First-principles data

1. the gas-phase dissociative ionization e⁻ + InH(OMe) → InH + OCH3⁺ (rearranged) + 2 e⁻: ωB97M-V//ωB97X-D3(BJ) (remark: not checked against measurements) thermochemical threshold Eth(0 K) 8.93 eV
2. gas-phase dissociative electron attachment e⁻ + BH(OEt) → BH + OEt⁻: ωB97M-V//ωB97X-D3(BJ) (remark: not checked against measurements) thermochemical threshold Eth(0 K) 3.44 eV
3. electron-impact ion-pair formation from gas-phase VI3 giving VI2⁺ and I⁻: ωB97M-V//ωB97X-D3(BJ) (remark: not checked against measurements) thermochemical threshold Eth(0 K) 7.66 eV
4. the gas-phase dissociative electron attachment e⁻ + Si(OMe)3(OiPr) → Si(OMe)3⁻ + OiPr: ωB97M-V//ωB97X-D3(BJ) (remark: not checked against measurements) thermochemical threshold Eth(0 K) 3.93 eV